[TeO2F2]²⁻ anion in water, sawhorse structure, 2S + 1 = 1 | ωB97M-V/SMD//B3LYP-D4 with no outer waters | Te–F Wiberg BO: 0.32 | Te–O(oxo) Wiberg bond order: 1.01